DFT results

Q: What does r²SCAN ΔSCF on r²SCAN+rVV10 geometries give for an N atom (bonded to H, C and Si, and to Hf of the surface; one of 2 alike) of intact adsorbed SiH2(NHtBu)2 on hydroxylated (1̄11) surface of monoclinic HfO₂ with 2.3 terminal and 2.3 bridging OH groups per nm² (0.76 nm⁻² coverage) (remark: its lab check passed, but had no case like this)?
A: The N 1s core-level binding energy (CLBE, from the surface's pre-adsorption vacuum level, aligned to one measured peak) is 402.70 eV.

Q: What does HSE06 ΔSCF on r²SCAN+rVV10 geometries give for a surface N atom (bonded to H and Si, and to Hf of the adsorbate; 0.1 Å above the adsorbate-free surface's top heavy atom; one of 2 alike) beside the adsorbed product of the step N-H* + N-Hf(NEtMe)3* → (N)2Hf(NEtMe)2* + HNEtMe (earlier: Hf(NEtMe)4 binds at N-H and loses NEtMe as HNEtMe) on NH₂- and NH-covered beta-phase Si₃N₄(0001) (6.0 and 6.0 per nm², respectively) (0.67 nm⁻² coverage) (remark: its lab check passed, but had no case like this; the product may have lower forms)?
A: The N 1s core-level binding energy (CLBE, from the surface's pre-adsorption vacuum level, aligned to one measured peak) is 400.57 eV and the ΔBE(N 1s) vs. the substrate peak is 0.13 eV.

Task: estimate the r²SCAN ΔSCF on r²SCAN+rVV10 geometries result for an N atom (bonded to 2 C and Hf, and to Si of the surface) of intact adsorbed Hf(NEtMe)4 on amorphous SiO₂ surface at a coverage of 4.1 OH per nm² (0.69 nm⁻² coverage) (remark: its lab check passed, but had no case like this; one small patch, and a learned potential made the glass; the surface is metastable, as it has a lower form; at best metastable, as a reacted form is lower).
Answer: N 1s core-level binding energy (CLBE, from the surface's pre-adsorption vacuum level, aligned to one measured peak) 404.45 eV